TM gives a (11-20) film of RbMgCrBr6 (about 10 Å thick) a magnetization M of 0.33 Bohr magnetons per atom.
r²SCAN predicts that triclinic Y$_8$GaAl$_2$ (P$\bar{1}$) has a density of electronic states g(E) within roughly 0.4 eV on either side of the Fermi level of 0.965 states/eV per atom.
r²SCAN predicts that gallium-site cadmium (site 4 of 4) in tetragonal Ga$_7$N$_2$P$_5$ (I$\bar{4}$m2) (Cd doping level: 14.3%) (remark: doubtful) has a cell spin magnetic moment of 0.204 μB and a largest atomic spin magnetic moment of 0.123 μB.
r²SCAN gives Cd substituting for Cu (next to 4 Au, 4 Cu and 4 Zn) in Au2Cu3Zn3 (Pmmm) (1 in 12) a ΔE$_{sub}$ of 0.26 eV.
rVV10 gives MnSeF (P3m1) a density of electronic states g(E) within roughly 0.2 eV on either side of the Fermi level of 0.375 states/eV per atom, an average Fermi velocity of 2.817 10⁵ m/s, a spin polarization P close to the Fermi level of 99.74 %, a G$_{VRH}$ of 9.90 GPa, a VRH-averaged elastic modulus E of 27.27 GPa and a single-crystal elastic constant C11 of 83.84 GPa.
rev-vdW-DF2 predicts that bismuth-site titanium (next to 3 S and 3 Te) in rhombohedral Bi$_2$S$_2$Te (R3m) (site fraction 1/14) (remark: doubtful) has a cell spin magnetic moment of 0.499 μB and a largest atomic spin magnetic moment of 0.416 μB.
GGA-PBEsol predicts that a neutral zirconium vacancy in hexagonal Zr$_3$PdAu$_2$Zn$_3$ (P$\bar{6}$2m) (27-atom supercell, elemental reference states) has a defect formation energy of 2.70 eV.
r2SCAN+D3(BJ) predicts that a sheet of Cu2SnCl6 (R3) (4 layers) has a hole effective mass (harmonic mean over directions) of 1.755 m₀.
r²SCAN predicts that monoclinic NaMoO$_3$F (P2$_1$/m) has a heat of formation of -2.43 eV atom⁻¹.
MACE-MPA-0 (machine-learned potential) gives orthorhombic GdFeC$_2$ (Amm2) a heat of formation of -0.30 eV atom⁻¹.
HSE gives tetragonal HfNbNi$_2$Si$_4$ (P4mm) a calculated energy gap of 0.00 eV.
r²SCAN gives palladium-site gallium in orthorhombic BaPdCl$_4$ (Pbcn) (site fraction 1/4) a cell spin magnetic moment of 1 μB and a largest atomic spin magnetic moment of 0.707 μB.